{"compound": "triclinic Hf2ZrC3", "space_group": "#2", "system": "Sc substitutional on Zr, 1 of 4 replaced", "method": "DFT-r2SCAN", "electronic DOS in a window of about ±0.4 eV centered on the Fermi energy [states/eV per atom]": 0.169}
{"compound": "tetragonal CaLa2SnO", "space_group": "#123", "system": "neutral vacant O site, simulation box of 30 atoms", "method": "DFT-r2SCAN", "electronic DOS in a window of about ±0.4 eV centered on the Fermi energy [states/eV per atom]": 0.735}
{"compound": "CoSn2", "space_group": "I4/mcm", "system": "Ti substituting for Sn, 1 in 16", "method": "r2SCAN+SOC", "electronic DOS in a window of about ±0.4 eV centered on the Fermi energy [states/eV per atom]": 0.524}
{"compound": "trigonal Ta2WAlC2", "space_group": "#156", "system": "neutral vacant W site (6-fold site), simulation box of 48 atoms", "method": "TASK", "electronic DOS in a window of about ±0.4 eV centered on the Fermi energy [states/eV per atom]": 0.239}
{"compound": "tetragonal Sr2MgIn7", "space_group": "#115", "system": "neutral Sr on the Mg site, simulation box of 40 atoms", "method": "DFT-r2SCAN", "electronic DOS in a window of about ±0.4 eV centered on the Fermi energy [states/eV per atom]": 0.296}
{"compound": "tetragonal Zr2Si2TeSe", "space_group": "#99", "method": "DFT-PBEsol", "remark": "doubtful", "electronic DOS in a window of about ±0.4 eV centered on the Fermi energy [states/eV per atom]": 0.180}
{"compound": "monoclinic Hf4SiC2", "space_group": "#11", "system": "Ge substitutional on C, 1 of 8 replaced", "method": "HSE12s", "electronic DOS in a window of about ±0.4 eV centered on the Fermi energy [states/eV per atom]": 0.332}
{"compound": "L21 FeCo2Ge", "system": "Ga substitutional on Co, 1 of 16 replaced", "method": "DFT-PBEsol", "electronic DOS in a window of about ±0.4 eV centered on the Fermi energy [states/eV per atom]": 1.062, "degree of spin polarisation around E_F [%]": -64.54, "total magnetic moment per cell [μ_B]": 41.51, "largest local spin magnetic moment μ_spin [μ_B]": 2.800}
{"compound": "triclinic Y6Bi2Sb3Te", "space_group": "#2", "system": "W substitutional on Sb (site 1 of 2), 1 of 9 replaced", "method": "BEEF-vdW", "electronic DOS in a window of about ±0.4 eV centered on the Fermi energy [states/eV per atom]": 0.319}
{"compound": "orthorhombic La2Al2Ge", "space_group": "#63", "method": "r2SCAN+D3(BJ)", "electronic DOS in a window of about ±0.4 eV centered on the Fermi energy [states/eV per atom]": 0.599}
{"compound": "monoclinic BaBiO3", "space_group": "C2/m", "method": "SCAN", "electronic DOS in a window of about ±0.4 eV centered on the Fermi energy [states/eV per atom]": 0.055}
{"compound": "triclinic Hf3Sn2Se5Te5", "space_group": "#1", "system": "neutral native Se interstitial, simulation box of 30 atoms", "method": "HSE06+D3(BJ)", "electronic DOS in a window of about ±0.4 eV centered on the Fermi energy [states/eV per atom]": 0.197}
{"compound": "Cu3Au-type VPt3", "system": "Ti substitutional on vanadium, 1 of 8 replaced", "method": "DFT-PBEsol", "electronic DOS in a window of about ±0.4 eV centered on the Fermi energy [states/eV per atom]": 0.985, "degree of spin polarisation around E_F [%]": 65.11, "total magnetic moment per cell [μ_B]": 9.024, "largest local spin magnetic moment μ_spin [μ_B]": 1.474}
{"compound": "trigonal Hf2ZrSe2Te4", "space_group": "#156", "method": "r2SCAN+D3(BJ)", "electronic DOS in a window of about ±0.4 eV centered on the Fermi energy [states/eV per atom]": 0.164}
{"compound": "Ag2Cu5Al5", "space_group": "P3m1", "method": "DFT-PBEsol", "electronic DOS in a window of about ±0.4 eV centered on the Fermi energy [states/eV per atom]": 0.333}
{"compound": "cubic TaRuCoZn", "space_group": "#216", "method": "DFT-PBEsol", "electronic DOS in a window of about ±0.4 eV centered on the Fermi energy [states/eV per atom]": 0.279}